Calculated properties

crystal & system & method & remark & result \\
\hline
amorphous HfO2 with 6.7 OH per nm² & reaction O-H* + Y(MeCp)3 → O-Y(MeCp)2* + MeCpH (Y(MeCp)3 = tris(methylcyclopentadienyl)yttrium) at a full inhibitor layer of butanethiol (bound by BuSH + OH* → C4H9S* + H2O; 3.3 per nm²), less one molecule per cell,, 1.19 nm² cell, gas at 10 Pa & transition-state theory on rev-vdW-DF2//r²SCAN+rVV10 & not checked against measurements; an unconfirmed saddle; one patch of a glass that a learned potential made; the separated products may be too high; with estimated vibrations & log10 of the site-normalized net reaction rate in s⁻¹ at 150 °C, with competing channels neglected 2.6; log10 of the site-normalized net reaction rate in s⁻¹ at 250 °C, with competing channels neglected 1.6; log10 of the site-normalized net reaction rate in s⁻¹ at 350 °C, with competing channels neglected 0.9 \\
methylated amorphous SiO2 (a model of SiOCH), with 2.8 Si-CH3 and 1.4 OH per nm², carrying the product of O-H* + Ru(EtCp)(NC4H4) → O-Ru(EtCp)* + pyrrole & reaction Ru(EtCp)* + H2 → RuH(EtCp)* + H* (with that H on an atom that held the fragment), simulation cell cross-section 1.45 nm² & rev-vdW-DF2//r²SCAN+rVV10 & not checked against measurements; one patch of a glass that a learned potential made; the reference surface relaxed to a lower form; the slab may have a lower form & ETS − EIS, with the adsorbed state as initial state (IS) 1.03 eV; apparent barrier (transition state vs. separated reactants) 0.56 eV; energy of the adsorbed products relative to the separated reactants 0.51 eV \\
TiN(100) (clean surface) & bis(acetylacetonato)dioxomolybdenum adsorbed on a full inhibitor layer of butanethiol (bound by BuSH → C4H9S* + ½ H2; 5.6 per nm²), less one molecule per cell,, supercell area 1.78 nm², p_gas = 10 Pa & transition-state theory on r²SCAN+rVV10 & not checked against measurements; its electronic state is in doubt; the reference layer relaxed to a lower form; with estimated vibrations & log10 θeq of the intact molecule at 250 °C, neglecting reactions -9.3 \\
clean (0001) facet of Ru & reaction Si(OH)(OtBu)3 → C12H27O4Si* + H* (by O-H scission; Si(OH)(OtBu)3 = tris(tert-butoxy)(hydroxy)silane) at a full inhibitor layer of butanethiol (bound by BuSH → C4H9S* + ½ H2; 5.7 per nm²), supercell area 1.57 nm², p_gas = 10 Pa & transition-state theory on r²SCAN+rVV10 & not checked against measurements; a surface atom is drawn up, over an unknown barrier; from a constrained structure, not a true saddle; with estimated vibrations & Arrhenius activation energy of the reaction from the adsorbed state at 250 °C 7.35 eV; log10 A (s⁻¹), reaction from the adsorbed state, 250 °C 13.5; decadic logarithm of the rate coefficient in s⁻¹ for reaction out of the adsorbed state at 250 °C -57.3; log10 of the probability of reaction per gas-surface collision at 250 °C -70.9 \\
bare W(110) & reaction Hf(MeCp)2Me2 → C14H19Hf* + H* (by C-H scission; Hf(MeCp)2Me2 = dimethylbis(methylcyclopentadienyl)hafnium) at a full inhibitor layer of acetic acid (bound by AcOH → C2H3O2* + ½ H2; 7.4 per nm²), less one molecule per cell,, 1.48 nm² cell & r²SCAN+rVV10 & not checked against measurements; its electronic state is in doubt & ETS − EIS, with the adsorbed state as initial state (IS) 2.67 eV \\
clean (010) surface of orthorhombic NiSi (Pnma, b < a and b < c) & reaction Hf(NMe2)4 → C8H23HfN4* + H* (by C-H scission; Hf(NMe2)4 = tetrakis(dimethylamido)hafnium) at a full inhibitor layer of aniline (bound by aniline → C6H6N* + H*; 2.7 per nm²), less one molecule per cell,, supercell area 1.13 nm², p_gas = 10 Pa & transition-state theory on rev-vdW-DF2//r²SCAN+rVV10 & not checked against measurements; an unconfirmed saddle; the slab has a lower form; with estimated vibrations & decadic logarithm of the rate coefficient in s⁻¹ for reaction out of the adsorbed state at 250 °C -5.1 \\
clean (111) facet of Cu & reaction [C4H9S]* + Ru(EtCp)(NC4H4) → EtCp* + [C4H9S]Ru(NC4H4) (Ru(EtCp)(NC4H4) = (ethylcyclopentadienyl)(pyrrolyl)ruthenium) at a full inhibitor layer of butanethiol (bound by BuSH → C4H9S* + ½ H2; 6.1 per nm²), less one molecule per cell,, supercell area 1.48 nm², p_gas = 10 Pa & transition-state theory on rev-vdW-DF2//r²SCAN+rVV10 & not checked against measurements; an inhibitor lifts off the surface, over an unknown barrier; an unconfirmed saddle; includes a rearrangement of the surface; the top may be a constrained point on the way into the layer; with estimated vibrations & Arrhenius activation energy of the reaction from the adsorbed state at 250 °C 2.44 eV; decadic logarithm of the rate coefficient in s⁻¹ for reaction out of the adsorbed state at 250 °C -9.8; log10 of the probability of reaction per gas-surface collision at 250 °C -25.4 \\
non-crystalline Si3N4 with 4.3 surface NH2 and 4.3 surface NH per square nanometer & Si(NCO)4 adsorbed, supercell area 1.16 nm², p_gas = 10 Pa & transition-state theory on r²SCAN+rVV10 & not checked against measurements; one patch of a glass that a learned potential made; the slab has a lower form & log10 θeq of the intact molecule at 250 °C, neglecting reactions -6.8 \\
native oxide of molybdenum, modeled as amorphous MoO3 with 4.1 OH per nm² & reaction O-H* + Ru(tmm)(CO)3 → O-Ru(CO)3(tmm·H)* (Ru(tmm)(CO)3 = tricarbonyl(trimethylenemethane)ruthenium) at a full inhibitor layer of ethanol (bound by EtOH + OH* → C2H5O* + H2O; 3.4 per nm²), simulation cell cross-section 1.46 nm² & optB88-vdW//r²SCAN+rVV10 & not checked against measurements; one patch of a glass that a learned potential made & energy of the adsorbed products relative to the separated reactants -1.40 eV \\
amorphous Al2O3 surface with an OH density of 7.2 nm⁻² & reaction [C7H5O2]* + MoCl5 → Cl* + [C7H5O2]MoCl4* at a full inhibitor layer of benzoic acid (bound by PhCOOH + OH* → C7H5O2* + H2O; 4.5 per nm²), supercell area 1.11 nm², p_gas = 10 Pa & transition-state theory on r²SCAN+rVV10 & not checked against measurements; from a constrained structure, not a true saddle; one patch of a glass that a learned potential made; the final products' energy is unknown; the slab has a lower form; with estimated vibrations & log10 of the site-normalized net reaction rate in s⁻¹ at 250 °C, with competing channels neglected -35.8; log10 of the site-normalized net reaction rate in s⁻¹ at 400 °C, with competing channels neglected -28.4; log10 of the site-normalized net reaction rate in s⁻¹ at 550 °C, with competing channels neglected -23.6 \\